Calculated properties

| Formula | Space group | Method | Calculated E_gap [eV] |
|---|---|---|---|
| Li2SrMgAsPO8 | P3 | DFT (PBEsol) | 4.35 |